When the K_i–B_Si complex in α-quartz SiO2 (P3221, No. 154) (charge 0, atom: K with 7 O at 2.41 to 3.12 Å, 1 B at 2.81 Å and 2 Si at 2.95 to 2.99 Å, part of the defect) is calculated with r²SCAN ΔSCF (remark: such values missed their lab check, which had only other elements), the K 2p core-level binding energy shift relative to interstitial K in charge state +1 is -1.31 eV, the initial-state contribution to the K 2p core-level shift relative to interstitial K in charge state +1 is -1.29 eV and the final-state component of the K 2p CLS (vs. K_i with q = +1) is -0.02 eV.